Computed values

We ran DFT (r2SCAN) on FeSi (space group Pm-3m) and found that its electrical resistivity of a square nanowire 8 nm wide at 300 K (r2SCAN) is 85.8 micro-ohm cm and its electron–phonon resistivity ρ_e-ph at 300 K times mass density is 85.0 μΩ cm g/cm³.

We ran r2SCAN+rVV10 with independent particles and HSE06's gap, at long wavelengths on Ca2AgPCl2 (space group P63/mmc) and found that its static birefringence Δn (IPA) is 0.392 and its index of refraction n(λ → ∞) at the independent-particle level is 2.38.

We ran r2SCAN+rVV10 on LaSeBr (space group Pca21) and found that its total magnetic moment per atom is 0.0 μB per atom.

We ran DFT (r2SCAN) on Ti2PtH2 (space group I4/mmm) and found that its theoretical density is 9.71 g/cm3, its cohesive energy (E_coh) is 4.59 eV atom⁻¹ and its density of states at the Fermi level is 0.61 per eV per atom.

We ran PBEsol, with HSE06's band energies on 6R-PbI2 (space group R-3m) (carriers: electrons) and found that its fraction of the electron resistivity due to acoustic-phonon scattering is 0.0 % and its electron density-of-states effective mass (HSE06) is 0.62 m0.

We ran hybrid DFT (HSE06) on KLaO2 (space group R-3m) and found that its calculated direct band gap is 5.24 eV, its theoretical density is 4.69 g/cm3 and its energy relative to competing phases is -101 meV/atom. Experimentally, it has a density of 4.68 g/cm³ (α-NaFeO2 type, powder, directly measured, not X-ray density).

When Li2TiSiO5 (space group Pmn21) is calculated with DFT (r2SCAN), the theoretical density is 3.11 g/cm3 and the cohesive energy (E_coh) is 5.92 eV atom⁻¹.

We ran r2SCAN with independent particles and HSE06's gap, where absorption reaches 1 per μm on AgMoO2(AsO4) (space group P21/c) (remark: by direct transitions alone, 0.08 eV above the indirect gap) and found that its E(α = 1 μm⁻¹) is 3.14 eV.